First-principles data

Q: What does RPBE give for Ti_2 adsorbed on bare NiSi(010) in the Pnma setting with b as the shortest cell edge (lowest form found, including any reaction with the surface) (remark: the same calculation in r2SCAN+rVV10 missed its lab check; may include a change of the surface itself; it reacts with the surface, and a lower structure may well be missing; the thin slab distorts; the surface is metastable, as it has a lower form)?
A: The −E_form per atom of the adsorbed cluster, relative to isolated adatoms (positive = stable) is 0.17 eV and the ΔE per atom relative to bulk metal is -0.71 eV.

Task: estimate the PBEsol ΔSCF on r2SCAN+rVV10 geometries result for a Mo atom (in Cl2MoO; bonded to O and 2 Cl, and to 2 Rh of the surface) of reacted MoOCl4 (split into Cl2MoO (on Rh) and 2 × Cl (on Rh)) on clean Rh(111) surface (coverage 1.01 per nm²) (remark: its lab check passed, but had no case like this; its calibration, in a metal, may not carry over; other products may be lower; less sure for a transition metal in a compound).
Answer: Mo 3d5/2 core-level binding energy (CLBE, Fermi-level reference, aligned to one measured peak) 229.17 eV

Task: estimate the HISS result for N replacing O, plus added F, near the interface of an amorphous SiO2 layer on amorphous InGaZnO4 (6.5 Å into the amorphous InGaZnO4 from interface 1) (remark: one site in one model; includes a wider rearrangement of the stack; an unsure charge correction; the same calculation in HSE06 missed its lab check).
Answer: (+4/+3) charge transition level above the VBM of amorphous InGaZnO4 2.42 eV

Q: What does r2SCAN+rVV10 give for the reaction SiH3* → SiH2* + H* (decomposition of an adsorbed fragment; the group's H moves to a surface Al atom that is three or more bonds from its site, and its Si atom bonds to a surface N atom that is two bonds from its site) at two bonded surface atoms (Al-H and N-SiH3) on otherwise clean AlN(10-10) (1.23 nm² cell) (remark: its k-points omit Γ, so the gap may be too wide)?
A: The highest occupied orbital energy E_HOMO of the unreacted slab (vacuum level at zero) is -5.62 eV and the slab ε_LUMO referenced to the vacuum level (before reaction) is -2.34 eV.

Q: What does PBEsol on HSE06 geometries give for the Zr_Hf-Ti_Hf complex in m-HfO2 (charge -1, spin 1/2, about C1 symmetry, nucleus: Hf with 7 O at 2.04 to 2.29 Å, 3.22 Å from the atom with the most spin) (remark: hardly checked against measurements for such a metal; the isotropic part lacks core polarization)?
A: The Hf-177 isotropic HFCC is 2.45 MHz and the dipolar ¹⁷⁷Hf hyperfine coupling constant T (A∥ = a_iso + 2T) is 0.16 MHz.

Task: estimate the DFT (r2SCAN) result for the Ge_Ga-Fe_Ga complex in wurtzite GaN (P6_3mc, No. 186) (net spin 5 μB at charge +1 and 4 μB at charge 0) (remark: such values missed their lab check).
Answer: E_rel (q = +1, from the q = 0 geometry) 0.46 eV, mean number of phonons emitted (Huang–Rhys factor) on relaxing in charge state +1 from the charge 0 geometry 7.0, effective phonon energy ħΩ in charge state +1, along the +1/0 configuration coordinate 59 meV, E_rel (q = 0, from the q = +1 geometry) 0.44 eV, mean number of phonons emitted (Huang–Rhys factor) on relaxing in charge state 0 from the charge +1 geometry 6.9 and effective phonon energy ħΩ in charge state 0, along the +1/0 configuration coordinate 56 meV

Q: What does ωB97X-D3(BJ) give for gaseous Ni(OH)(dmamp)⁺ (doublet, cation of: (1-dimethylamino-2-methyl-2-propoxo)(hydroxo)nickel)?
A: The stockholder (Hirshfeld) charge on Ni is 0.52 e, the q_Hirshfeld(OH) is -0.11 e, the Hirshfeld charge on the 1-dimethylamino-2-methyl-2-propoxo ligand is 0.59 e, the Hirshfeld spin on Ni is 0.68, the integrated spin density on the OH ligand (Hirshfeld partitioning) is 0.13 and the Hirshfeld spin population on the 1-dimethylamino-2-methyl-2-propoxo ligand is 0.18.

Q: What does HISS give for Ti on Hf's site in HfSiO4 (I41/amd) (net spin 1 μB at charge +1 and 0 μB at charge 0)?
A: The ΔQ (+1/0) is 3.46 amu^½ Å and the maximum ionic displacement between the +1 and 0 charge states is 0.37 Å.

Q: What does hybrid DFT (HSE06) give for an In atom (bonded to 5 O at 2.05 to 2.34 Å and 1 F at 2.32 Å; bonded to the added F; 3.3 Å into the amorphous In3GaZn2O8 from the interface) at an O vacancy with added F (charge +1; 2.8 Å into the amorphous In3GaZn2O8 from the interface) in a stack of amorphous In3GaZn2O8 with an amorphous HfO2 overlayer (remark: one small model of the interface)?
A: The IAO-derived net atomic charge q(In) in the ground state is 1.21 e.

Q: What does HSE06 on r2SCAN+rVV10 geometries give for the antipolar Pbca phase of HfO2 with Gd substituted on 12.5% of the cation sites and 3.12% of the O sites vacant for charge compensation (clamped to the polar phase's (001) plane at 0% biaxial strain, in its own lowest orientation, one quasi-random Hf28Gd4O62 cell) (remark: not checked against measurements)?
A: The ΔE relative to the polar Pca2_1 film is -0.8 meV per formula unit.

Task: estimate the transition-state theory on RPBE with PBEsol's prefactor result for an isolated Ag adatom at the A step of stepped Pt(111) (square microfacet) (remark: the same calculation in r2SCAN+rVV10 missed its lab check on barriers).
Answer: adatom jump rate per path on the terrace at 25 °C 3.7e+10 s⁻¹

Q: What does DD-RSH-CAM give for the point defect Ta_Al in InAl3As4 (P-43m, No. 215) (an ordered alloy)?
A: The zero-phonon line energy E_ZPL for capture of an electron by the defect with charge +1 is 1.22 eV, the Franck–Condon relaxation energy on electron trapping by the +1 charge state is 0.12 eV, the average vibrational quantum for electron capture by a centre of charge +1 is 30 meV, the lower-bound estimate of the Huang–Rhys parameter S for electron trapping in charge state +1 is 3.9, the classical electron capture barrier ΔEb (initial charge +1) is 2.52 eV and the peak emission energy Eem for electron capture at charge +1 (if radiative) is 1.10 eV.

Q: What does r2SCAN+rVV10 give for Ga-doped polar orthorhombic ZrO2 (Pca2₁) with Ga on 12.5% of cation sites and charge-compensating vacancies on 3.12% of O sites (clamped to the polar phase's (111) plane at 0% biaxial strain, in its own lowest orientation, one quasi-random Zr28Ga4O62 cell) (remark: the best-oriented polar phase is strongly distorted)?
A: The mean Bader net atomic charge on gallium is 2.00 e, the mean Bader net atomic charge on zirconium is 2.68 e and the mean Bader net atomic charge on oxygen is -1.34 e.

Q: What does r2SCAN+rVV10 on rescaled r2SCAN geometries give for the point defect Br_i in IrSi (Pnma, No. 62) (most stable site, Br taken from HBr with release of H2) (remark: not checked against measurements; the lowest interstitial has a host atom off its site, which may take a high barrier to reach; the small cell strains the interstitial, raising its energy)?
A: The energy of solution ΔE_sol (ZPE not included) is 6.26 eV and the ΔE_sol (with r2SCAN ZPE correction) is 6.27 eV.

Task: estimate the harmonic transition-state theory on RPBE//rev-vdW-DF2 result for the reaction CH3CH2I* → CH3CHI* + H* on Ir(111) precovered with 3.1 acac per nm² (1.61 nm² cell, acac: acetylacetonate) (remark: the layer rearranges into a higher form than its reference, and a lower one may exist; the layer rearranges into a lower form than its reference; the layer has a lower arrangement that the search missed; the search may have missed a lower arrangement of the layer).
Answer: 300 °C reverse rate constant per site at unit coverages, log10(k/s⁻¹) 8.1

Task: estimate the r2SCAN molecular dynamics result for the recoil ejection of SiBr from the surface of (2×1)-reconstructed Si(100) surface with one H per dimer atom, of which 3.4 per nm² are then replaced with Br (kick along the outward normal to the group SiBr as a whole, which has 3 Si-Si bonds to the surface and whose Si lies 2.07 Å below the highest atom, 1.18 nm² cell at 0 K, one trajectory after a recoil of 19.03 eV).
Answer: potential energy change at 72.38 fs 8.41 eV, potential energy change at 84.34 fs 9.27 eV, potential energy change at 96.88 fs 9.86 eV, potential energy change at 109.93 fs 10.24 eV and potential energy change at 123.13 fs 10.33 eV

Task: estimate the rev-vdW-DF2 result for the reaction C2H6* → 2 CH3* on W(110) (remark: not checked against measurements).
Answer: reaction energy E_rxn, non-interacting separate adsorbates -0.98 eV

Q: What does r2SCAN+rVV10 give for an N atom (in C6H18HfN3; bonded to 2 C and Hf; one of 2 alike) of the adsorbed product of the step O-H* + Hf(NMe2)4 → O-Hf(NMe2)3* + HNMe2 on hydroxylated (001) surface of monoclinic ZrO2 with 7.5 bridging OH groups per nm² (coverage 0.93 per nm²) (remark: the product may have lower forms)?
A: The smallest bond length d(N–C) is 1.44 Å, the longest N–C bond is 1.45 Å, the N–Hf bond length is 2.08 Å and the height h above the top non-H atom of the adsorbate-free slab is 2.6 Å.

Q: What does rev-vdW-DF2 give for the Al3Ti(110) surface reaction AlH(CH3)2* → Al(CH3)2* + H* (Al-terminated slab, 17.1 at./nm² of preadsorbed Al) (1.4 nm² cell) (remark: this method puts whole depositions too far uphill)?
A: The reaction energy E_rxn, non-interacting separate adsorbates is 0.19 eV.

Task: estimate the HSE06 on r2SCAN geometries result for Ni on Ga's site at the Ga core of the 90° Shockley partial in GaAs (F-43m) (Burgers vector 1/6⟨112⟩, line along ⟨110⟩, glide plane (111), core structure: glide set, with the double-period reconstruction, one defect per 16.0 Å of line) (remark: not checked against measurements).
Answer: equilibrium charge state q at the dislocation core for EF = E_VBM + Eg/2 0.00 e, most stable charge state in the bulk with the Fermi level at mid-gap -1 e, charge transition level ε(+2/0) at the dislocation core, relative to the bulk VBM 0.59 eV, ε(0/-1) − E_VBM in the bulk 0.11 eV and ε(-1/-2) − E_VBM in the bulk 1.26 eV

Task: estimate the DFT-LDA result for Sc-doped polar orthorhombic HfO2 (Pca2₁) with Sc on 6.25% of cation sites and charge-compensating vacancies on 1.56% of O sites ((111) film at +3% biaxial strain, one quasi-random Hf30Sc2O63 cell, uniform polarization reversal with oxygen crossing the cation planes, through Pbcm) (remark: not checked against measurements).
Answer: energy barrier for polarization reversal 180.7 meV per formula unit, energy of the switched state referenced to the as-built state, dopants staying on the same sites -6.2 meV per formula unit and switched charge density along c divided by two (Ps) 72.4 μC/cm2

Q: What does G0W0@ωB97X-D3(BJ)//ωB97X-D3(BJ) give for gaseous Ru(EtCp)(CO)2 (name: dicarbonyl(ethylcyclopentadienyl)ruthenium) (remark: not checked against measurements)?
A: The binding energy of the occupied level numbered 1 from the HOMO, degenerate sets counted once is 7.0 eV, the binding energy of the occupied level numbered 2 from the HOMO, degenerate sets counted once is 8.0 eV, the binding energy of the occupied level numbered 3 from the HOMO, degenerate sets counted once is 8.3 eV, the binding energy of the occupied level numbered 4 from the HOMO, degenerate sets counted once is 8.5 eV, the binding energy of the occupied level numbered 5 from the HOMO, degenerate sets counted once is 9.0 eV and the binding energy of the occupied level numbered 6 from the HOMO, degenerate sets counted once is 9.3 eV.

Q: What does DFT (r2SCAN) give for an isolated 0.72 nm thick (100) slab of NiAl (Pm-3m, No. 221) (5 atomic layers, both faces Al-terminated, 300 K, current along [010]) (remark: not checked against measurements; magnetic here, unlike the bulk, perhaps spuriously; another spin state competes)?
A: The percentage of ballistic conductance carried by majority-spin electrons is 61 %.

Q: What does HSE06 on r2SCAN geometries give for an O atom (bonded to 5 Zn; to 4 Zn without the defect; 3.37 Å from the defect) at interstitial H (charge -1; as a hydroxyl; nearest metals Zn at 2.0 Å, Zn at 2.3 Å, Zn at 2.5 Å, Zn at 2.5 Å and Zn at 2.8 Å) in amorphous indium-zinc oxide (1:5 In:Zn) (remark: such values missed their lab check; a learned potential made the glass; it may ionize in a larger cell; metals trap two of the electrons, and in HSE06 such forms are almost never as stable as charge +1)?
A: The ¹⁷O quadrupolar coupling constant C_Q is -2.14 MHz.

Task: estimate the RPBE on r2SCAN+rVV10 geometries result for a shorted metal-ferroelectric-metal structure of Pca2_1 HfO2(111) with Ru(0001) as top and bottom electrodes (6 cation planes thick, hcp Ru strained to fit the film, abrupt single-domain model, polarization counted from cubic fluorite, polarized from bottom to top, with one O vacancy just under cation plane 6 from the bottom (by its place in the cubic fluorite), on a site that is threefold in the bulk, one per 45 Å², neutral cell) (remark: not checked against measurements).
Answer: vacancy formation energy E_f (O2 reference at 0 K, no correction) 4.51 eV

Q: What does DFT (r2SCAN) give for an O atom (bonded to 2 In and 1 Ga; to 2 In, 1 Ga and 1 Zn without the defect; 3.70 Å from the defect) at an O vacancy (charge +2; the missing O was bonded to 1 In and 2 Ga; nearest metals Ga at 2.0 Å, In at 2.1 Å, In at 2.8 Å, Ga at 3.0 Å and Ga at 3.1 Å) in non-crystalline InGaZnO4 formed by cooling at 270 kelvin per picosecond (remark: not checked against measurements; a learned potential made the glass; without the cell's charged background, about 0.2 eV higher per unit of positive charge; with the core hole its sign may differ)?
A: The O 1s binding energy shift in the initial-state approximation, relative to the O mean in the pristine film is 0.12 eV and the initial-state oxygen 1s core-electron binding energy minus that of the same atom without the defect is 0.31 eV.

Q: What does hybrid DFT (HSE06) give for Mg_Ga near the a-Al2O3/a-InGa3Zn2O8 interface (0.3 Å into the amorphous InGa3Zn2O8 from interface 1, at a site bonded to 4 O) (remark: one site in one model; this method missed its lab check)?
A: The (0/-1) charge transition level above the VBM of amorphous InGa3Zn2O8 is 1.14 eV, the trap depth below the conduction band of amorphous InGa3Zn2O8, 0/-1 transition is 1.72 eV, the (0/-1) charge transition level above the VBM of amorphous Al2O3 is 0.88 eV and the trap depth below the conduction band of amorphous Al2O3, 0/-1 transition is 4.56 eV.

Q: What does DD-PBE0 on r2SCAN geometries give for molybdenum interstitial in amorphous ZrO2 (Fermi level at mid-gap) (remark: not checked against measurements; a learned potential made the glass)?
A: The stable charge state q is 4 e.

Task: estimate the r2SCAN with semicore states result for an In atom (bonded to 6 O at 2.13 to 2.23 Å) (the lower in coupling of 2 such) in amorphous In2O3 (a-In2O3) (defect-free, quenched sample 6) (remark: such values missed their lab check, which had only other elements; a learned potential made the glass).
Answer: C_Q(¹¹⁵In) 162 MHz

Task: estimate the ωB97M-V/SMD//B3LYP-D4 result for the aqueous cleavage of the In-N bond of In(OH)F(H2O)-NHIn(OH)2(H2O) (a cluster model of InN) by HCl (3 further explicit waters, etchant at 1 mol/L, its parts already together, a path on which the metal first binds the new group) (remark: this method missed its lab check; the change with temperature is unreliable; the metal has fewer neighbors than in many solids, so may react far more easily than its film; the metal may hold too few waters; ωB97M-V's barriers on metals are below measured ones; forms with a further bridge, which can be much lower, were left out).
Answer: log10 of the Eyring rate constant per bond (s⁻¹) at 80 °C and 1 M preassociated etchant 2.9

Q: What does PBEsol on HSE06 geometries give for an N vacancy with added 2 H (charge 0; spin moment 1 μB; 0.3 Å into the amorphous SiO2 from the interface; nearest its centre are O at 1.5 Å, H at 1.7 Å and H at 2.2 Å) in a stack of SiO2/GaN(1-100) interface (remark: atoms' shifts narrowly missed their lab check; one small model of the interface; atoms move off their sites; a lower structure may be missing)?
A: The initial-state O 1s BE with the defect minus that without it, for one atom 3.5 Å from the defect center is 0.05 eV, the initial-state O 1s BE with the defect minus that without it, for one atom 3.8 Å from the defect center is 0.42 eV, the initial-state N 1s BE with the defect minus that without it, for one atom 3.9 Å from the defect center is -0.13 eV, the initial-state Ga 2p BE with the defect minus that without it, for one atom 3.9 Å from the defect center is -0.10 eV, the initial-state O 1s BE with the defect minus that without it, for one atom 4.8 Å from the defect center is 0.17 eV and the initial-state N 1s BE with the defect minus that without it, for one atom 4.8 Å from the defect center is -0.12 eV.

Task: estimate the PBEsol ΔSCF on r2SCAN+rVV10 geometries result for an O atom (in C3CoO3; bonded to C, and to Ti of the surface; O-C 1.23 Å, O-surface Ti 2.11 Å) of reacted Co(CO)3(NO) (split into C3CoO3 (on Si and Ti), N (on Si and Ti) and O (on Si and Ti)) on clean (001)-oriented C54 TiSi2 surface (coverage 0.64 per nm²) (remark: not checked against measurements; the thin slab distorts; the surface is metastable, as it has a lower form; other products may be lower).
Answer: ΔBE(O 1s) vs. O bonded to C in Co(CO)3(NO)(g) (adsorbate-free surface work function Φ added) -4.24 eV